Simulation summary

According to DFT-r2SCAN, an O atom (bonded to 3 In and 1 Ga; to 4 In without the defect; 3.00 Å from the defect) at an O vacancy holding one H (charge -1; as H on metal; the missing O was bonded to 3 In and 1 Ga; nearest metals In at 2.0 Å, Ga at 2.1 Å, In at 2.5 Å, In at 3.3 Å and In at 3.6 Å) in amorphous In-Ga-O with In:Ga = 3:1 (remark: not checked against measurements; a learned potential made the glass; it may ionize in a larger cell; metals trap two of the electrons, and in HSE06 such forms are almost never as stable as charge +1; includes a lasting rearrangement of the glass; without the cell's charged background, about 0.2 eV higher per unit of positive charge; with the core hole its sign may differ) has an initial-state O 1s binding-energy shift (relative to its element's mean in the defect-free film) of 0.12 eV and an initial-state O 1s binding-energy shift (relative to the same atom without the defect) of 0.07 eV.
At the DFT-r2SCAN level, an O atom (bonded to 2 In and 1 Ga; 2.86 Å from the defect) at an O vacancy (charge 0; the missing O was bonded to 1 In and 2 Ga; nearest metals Ga at 1.4 Å, Ga at 1.6 Å, In at 2.6 Å, In at 3.8 Å and In at 3.9 Å) in amorphous In-Ga oxide (In:Ga = 1:1) (remark: not checked against measurements; a learned potential made the glass; with the core hole its sign may differ) shows an initial-state O 1s binding-energy shift (relative to its element's mean in the defect-free film) of -0.40 eV and an initial-state O 1s binding-energy shift (relative to the same atom without the defect) of 0.03 eV.